DFT results

YScSb2 [P-3m1] / MACE-MPA-0 (machine-learned potential) / polycrystalline shear modulus in the Voigt-Reuss-Hill approximation: 34.34 GPa / Hill-averaged Young's modulus: 85.35 GPa / C11: 86.95 GPa / C12: 26.12 GPa / C13: 42.97 GPa / C33: 109.3 GPa
ZnP$_2$O$_4$H$_4$ [#51], neutral hydrogen monovacancy (VH) (site 1 of 2), 44-atom supercell, referenced to the pure elements / r2SCAN+D3(BJ)-ATM / ΔE$_f$: 1.7 eV
Hg3Zn5S8 [Pm] / HSE06 / calculated widest gap in the density of states around E$_F$: 1.811 eV / calculated E$_{gap}$ (HOMO-LUMO): 1.811 eV
AgZnIn [P3m1] / PBEsol / compression modulus: 73 GPa
Mg$_2$Cd$_2$S$_3$Se [#8], (010) facet, slab thickness = 4.1 Å / r2SCAN+D3(BJ)-ATM / calculated smallest direct gap: 3.226 eV
LaInAl [#187] / PET-OMat-S (machine-learned potential) / lowest optical phonon frequency at Γ (imaginary shown as negative): 64.53 1/cm
Pb4Cd3Te3Se4 [Cm] / PBEsol / ρ$_{calc}$: 7.868 g/cm³ / ⟨d$_{NN}$⟩: 2.870 angstrom / unit-cell parameter a: 13.43 angstrom / length of lattice vector b: 6.179 angstrom / c: 9.611 angstrom / lattice parameter β (conventional cell): 99.27 degrees
Au3Zn13 [Amm2], neutral Zn vacancy (site 3 of 7), 32-atom cell / PBEsol (remark: doubtful) / electronic density of states near the Fermi level (within about 0.4 eV): 0.254 states/eV per atom
Ca$_3$YHf$_2$As$_6$ [#12], neutral arsenic monovacancy (VAs) (site 2 of 2), supercell of 36 atoms / PBEsol / electronic density of states near the Fermi level (within about 0.4 eV): 0.203 states/eV per atom
Mg$_2$RhNiSb$_2$ [#15] / r2SCAN / unit-cell parameter a: 8.545 angstrom / length of lattice vector b: 12.41 angstrom / c: 6.001 angstrom
GaSF, two-dimensional crystal / r2SCAN (remark: doubtful) / ionization potential: 7.4 eV
Cu$_4$ZrS$_4$ [#121], (001) facet, slab thickness = 5.3 Å / PBEsol / ionization potential: 5.2 eV
Sc$_8$P$_2$As$_2$Bi$_3$Sb [#12] / r2SCAN / enthalpy of formation: -1.2 eV atom⁻¹
YAlCO [P63mc], (11-20) surface, 8.6 Å film / r2SCAN / surface formation energy: 1.8 J/m^2
CsHSe [#160], neutral hydrogen monovacancy (VH), supercell of 36 atoms / HSE06 / mean outward relaxation of the nearest neighbours around the defect: 0.009 angstrom / largest atomic shift in the host crystal: 0.032 angstrom
Fe2CoPtNi2 [P4mm] / PBEsol / enthalpy of formation: 0.0 eV atom⁻¹